formula & system & functional & remark & calculated average energy of the lowest majority-spin Mn d gap state above the VB edge [eV] & calculated bottom of the lowest majority-spin Mn d level in the gap (above the valence band edge) [eV] & calculated lowest majority-spin Mn d defect level in the band gap, top relative to the VBM [eV] & filling of the lowest majority-spin Mn d level in the forbidden gap [%] & share on Mn of the lowest majority-spin Mn d level in the gap [%] \\
\hline
β-Ga2O3:Mn (C2/m) with [Mn] = 3.2×10²¹ cm⁻³ (8.33% of the Ga sites) & ordered array of neutral impurities, 6 nearest-neighbor O, pure host's r2SCAN lattice, local symmetry Cs, spin-orbit coupling neglected & LAK on r2SCAN geometries & not checked against measurements; another form is close in energy, and other methods may prefer it & 1.71 & 1.54 & 1.89 & 100 & 59 \\